First-principles data

r2SCAN predicts that K3Zn2F8 (R-3m) has an atomic volume of 16.1 Å3/atom.